Compound	Symmetry	Case	Method	Substitution energy [eV]
A15 Ta3Au	Pm-3n, no. 223	substitutional chromium impurity at the gold site (Cr(Au)), 1 of 8 replaced	DFT-PBEsol	-0.24